Calculated properties

Formula & Symmetry & Functional & Result \\
\hline
Rb3AcBi2S6 & C2/m & r2SCAN+rVV10 & electrons per atom (filled shells, Rb 4p) 6.0; band centre from the valence band top (filled shells, Rb 4p) -10.20 eV; electrons per atom (filled shells, Bi 6s) 2.0; band centre from the valence band top (filled shells, Bi 6s) -9.32 eV; electrons per atom (filled shells, Bi 6p) 2.1; electrons per atom (filled shells, Ac 6d) 1.8 \\
CrFe14Zn & Cmmm & DFT-r2SCAN & electrons per atom (filled shells, Cr 3d) 5.0; band centre from the Fermi level (filled shells, Cr 3d) -3.20 eV; electrons per atom (filled shells, Fe 3d) 6.8; band centre from the Fermi level (filled shells, Fe 3d) -2.50 eV; electrons per atom (filled shells, Zn 3d) 9.9; band centre from the Fermi level (filled shells, Zn 3d) -7.59 eV \\
PdPt3In2Te6 & P-3m1 & r2SCAN+rVV10 & mean Bader basin volume (Pd) 18.7 Å³; mean Bader basin volume (Pt) 22.4 Å³; mean Bader basin volume (In) 21.4 Å³; mean Bader basin volume (Te) 27.7 Å³ \\
NaTl2Al3F12 & R-3m & DFT-r2SCAN & hole mass (in the ab plane) 21 m_e; hole mass (along c) 12 m_e \\
RbPb2BiO4 & C2 & DFT-r2SCAN & volume 21 Å³ per atom \\
Y2FeIr4Si3 & P-4m2 & DFT-r2SCAN & mean Bader basin volume (Y) 14.3 Å³; mean Bader basin volume (Fe) 11.5 Å³; mean Bader basin volume (Ir) 23.5 Å³; mean Bader basin volume (Si) 10.6 Å³ \\
Sr3Mg2Ag4 & C2/m & DFT-r2SCAN & mean Bader basin volume (Sr) 22.0 Å³; mean Bader basin volume (Mg) 12.9 Å³; mean Bader basin volume (Ag) 39.7 Å³ \\
NbPd5Al & P4/mmm & DFT-r2SCAN & resistivity times mean free path along worst axis 128 ×10⁻¹⁶ Ω m²; spin polarisation of current 16 % \\